Simulation summary

- CrP₅O₁₅ (P2₁/m, No. 11): r²SCAN+U+rVV10 mean electron effective mass 8.20 electron masses
- RbAu(N₃)₄ (C2/c, No. 15): r2SCAN mean electron effective mass 4.50 electron masses
- Na₁₀O₃Br₄ (I4/mmm, No. 139): r2SCAN mean electron effective mass 0.35 electron masses
- NaYP2S6 (P-1): r2SCAN mean electron effective mass 1.20 electron masses
- KNd2NbO6 (C2/m): r2SCAN mean electron effective mass 1.70 electron masses
- CsTl2WCl8 (P2/m): r²SCAN+U+rVV10 mean electron effective mass 3.20 electron masses
- Li₂MnBr₅ (lithium manganese bromide) (Cm, No. 8): r²SCAN+U+rVV10 mean electron effective mass 0.91 electron masses
- Sr₃TaP₃O (Pnma, No. 62): r²SCAN+rVV10 mean electron effective mass 0.85 electron masses